First-principles data

Task: estimate the GGA-PBEsol result for Ir3Al [I4/mcm] (P = 15 GPa).
Answer: calculated band-gap energy 0.00 eV

Q: What does r²SCAN give for HfTi2Pt4Sb4 [Ama2]?
A: The calculated band-gap energy is 1.00 eV.

Task: estimate the M06-SX result for Zn6SSe2Te3 [Amm2] (remark: doubtful: it includes the strain energy of another functional's geometry).
Answer: relative energy vs. Pmm2 ordering 0.626 meV/atom

Q: What does r²SCAN give for Zn2CrO4 [C2/c]?
A: The harmonic mean of the directional hole effective masses is 2.191 m₀ and the maximum atom-resolved spin moment is 1.867 μB.

Task: estimate the MACE-MPA-0 (machine-learned potential) result for Sc2MnGa [P4/mmm].
Answer: VRH shear modulus G 43.84 GPa, isotropic Young's modulus in the Voigt–Reuss–Hill (VRH) scheme 104.0 GPa, single-crystal elastic constant C11 88.48 GPa, single-crystal elastic constant C12 30.50 GPa, single-crystal elastic constant C13 39.06 GPa and single-crystal elastic constant C33 105.4 GPa

Q: What does vdW-DF-C09 give for In2CaGe [Fm-3m]?
A: The N(E) within ~0.2 eV of E_F is 0.325 states/eV per atom and the mean carrier speed at the Fermi energy is 9.552 10⁵ m/s.

Q: What does PBEsol+DMFT give for Ba2Mn2O5 [P4/mmm] (remark: not the ground state)?
A: The largest persistent d-electron local moment in the paramagnet is 3.840 μB and the maximum short-time (τ = 0) d-shell moment is 3.941 μB.

Task: estimate the SCAN+rVV10 result for WCo [Pmma].
Answer: cell volume per atom 12.6 Å^3/atom